DFT results

Task: estimate the PBEsol + defect scattering theory result for Co on Si's site in CoSi2 (space group Fm-3m) (remark: not checked against measurements).
Answer: residual resistivity in the dilute limit 24.4 μΩ cm per at.%

Task: estimate the RPBE + defect scattering theory result for Ge_Al in AlNi (space group Pm-3m) (remark: not checked against measurements).
Answer: residual resistivity in the dilute limit 0.690 μΩ cm per at.%

Task: estimate the RPBE + defect scattering theory result for Ca_i in CaSi (space group Cmcm) (remark: not checked against measurements).
Answer: residual resistivity in the dilute limit (averaged over directions) 35.2 μΩ cm per at.%

Task: estimate the PBEsol + defect scattering theory result for Mg_Rh in Rh (space group Fm-3m).
Answer: residual resistivity in the dilute limit 3.10 μΩ cm per at.%

Task: estimate the RPBE + defect scattering theory result for a Bi substitutional in cubic Ir (space group #225).
Answer: residual resistivity in the dilute limit 4.67 μΩ cm per at.%

Q: What does r2SCAN + defect scattering theory give for Ti on Al's site in Ru2Al3 (space group I4/mmm) (the 2a Al site) (remark: not checked against measurements)?
A: The residual resistivity in the dilute limit (averaged over directions) is 24.8 μΩ cm per at.%, the residual resistivity in the dilute limit (along a) is 17.9 μΩ cm per at.% and the residual resistivity in the dilute limit (along c) is 38.5 μΩ cm per at.%.

Q: What does r2SCAN + defect scattering theory give for Si_W in Si2W (space group I4/mmm) (remark: not checked against measurements; only the initial slope, as a whole at.% may add far less; may not be converged with the cell's size)?
A: The residual resistivity in the dilute limit (averaged over directions) is 218 μΩ cm per at.%, the residual resistivity in the dilute limit (along a) is 270 μΩ cm per at.% and the residual resistivity in the dilute limit (along c) is 114 μΩ cm per at.%.

Task: estimate the RPBE + defect scattering theory result for Si_Pt in PtSi (space group Pnma) (remark: not checked against measurements; the crystal distorts easily, so it may depend on the cell).
Answer: residual resistivity in the dilute limit (averaged over directions) 51.0 μΩ cm per at.%

Task: estimate the RPBE + defect scattering theory result for Ge_Si in Ni2Si (space group Pnma) (remark: not checked against measurements).
Answer: residual resistivity in the dilute limit (averaged over directions) 0.351 μΩ cm per at.%

Q: What does RPBE + defect scattering theory give for Cl_Cu in AlCu3 (space group Pmmn) (the 2b Cu site, with the a axis shorter than b) (remark: not checked against measurements)?
A: The residual resistivity in the dilute limit (averaged over directions) is 14.3 μΩ cm per at.%.

Q: What does RPBE + defect scattering theory give for Al_i in Al2Cu (space group I4/mcm) (having pushed one Cu off its site) (remark: not checked against measurements; less reliable, as a host atom has left its site)?
A: The residual resistivity in the dilute limit (averaged over directions) is 4.36 μΩ cm per at.%.

Q: What does RPBE + defect scattering theory give for Sn on Co's site in CoSi (space group P213) (remark: not checked against measurements; only the initial slope, as a whole at.% may add far less; may not be converged with the cell's size)?
A: The residual resistivity in the dilute limit is 2150 μΩ cm per at.%.